Within r²SCAN, TiRhAs in F-43m is found to have a formation energy of -1.02 eV/atom.